Calculated properties

formula	space group	system	theory	remark	surface energy [J/m²]
tetragonal tristrontium silicate	P4/ncc	(101)-oriented surface	r2SCAN	-	1.04
tetragonal Ti<sub>2</sub>Fe<sub>4</sub>BeAl	P4/mmm	(100)-oriented surface	r2SCAN	-	2.01
TiVW2	Fm-3m	(110) surface	r2SCAN	-	2.74
CsTaTeO6	Imma	(211) surface	r2SCAN	-	1.13
MgBeTe2	I-42d	(102) surface	r2SCAN	-	0.37
Sc6FePd2	P-62m	(21-30) surface	r2SCAN	-	1.25
orthorhombic Y<sub>2</sub>Pt	Pnma	(010)-oriented surface	r2SCAN	-	1.11
Na3PtAg2Sn3	Pnma	(111) surface	r2SCAN	-	0.58
hexagonal Hf<sub>3</sub>N<sub>2</sub>Te	P6<sub>3</sub>/mmc	(0001)-oriented surface	r2SCAN	-	0.08
Ti2Ru4SnGe	I41/amd	(101) surface	r²SCAN+rVV10	-	2.85
KYS2	R-3m	(10-17) surface	r²SCAN+rVV10	-	0.62
hexagonal Zr<sub>2</sub>BN	P6<sub>3</sub>/mmc	(0001)-oriented surface	r2SCAN	-	2.29
monoclinic Hf<sub>9</sub>Ta<sub>7</sub>N<sub>24</sub>	Pm	(110)-oriented surface	r2SCAN	-	1.81
triclinic Na<sub>2</sub>LiAl<sub>13</sub>Te<sub>20</sub>	P1	(01-1)-oriented surface	r2SCAN	-	0.19
hexagonal LaAg<sub>35</sub>	P-6m2	(10-11)-oriented surface	LDA	-	1.21
tetragonal Rh<sub>4</sub>CuIn<sub>5</sub>	P4/m	(121)-oriented surface	r²SCAN+rVV10	-	1.34
cubic Pd<sub>7</sub>In	Fm-3m	(331)-oriented surface	LDA	-	1.99
CaYAlO4	I4mm	(110) surface	r2SCAN	-	1.48
monoclinic Li<sub>2</sub>Ta<sub>5</sub>Os<sub>3</sub>Ir<sub>3</sub>Al<sub>2</sub>Sn<sub>3</sub>	C2	(111)-oriented surface	r2SCAN	may be polar	2.13
orthorhombic ZnSc<sub>4</sub>Hf(AsO<sub>4</sub>)<sub>6</sub>	Imm2	(010)-oriented surface	r2SCAN	-	0.70
orthorhombic AcInGe	Cmcm	(041)-oriented surface	r2SCAN	-	0.44
tetragonal Sr<sub>5</sub>Cu<sub>2</sub>O<sub>8</sub>	I4/mmm	(312)-oriented surface	r²SCAN+U	-	1.03
Ca2Nb2O7	Fd-3m	(111) surface	r2SCAN	-	1.36
hexagonal Ti<sub>2</sub>Sn<sub>3</sub>TaSe<sub>3</sub>S<sub>3</sub>	P6<sub>3</sub>	(0001)-oriented surface	r²SCAN+rVV10	-	0.36